| formula | symmetry | functional | average DOS within approximately ±0.2 eV of the Fermi level [states/eV per atom] |
|---|---|---|---|
| Cu5Sn | C2/m | HSE | 0.211 |